1. Si, pair made of Pt at a substitutional site and an O interstitial defect, charge -1, Cs symmetry, atom: the defect's O, with 2 Si as neighbours: DFT (r2SCAN) Si-O-Si angle 176 °
2. β-Si₃N₄, pair made of N-site O and the N vacancy, charge 0, C1 but nearly Cs symmetry, atom: the defect's O, with 2 Si as neighbours: DFT (r2SCAN) Si-O-Si angle 124 °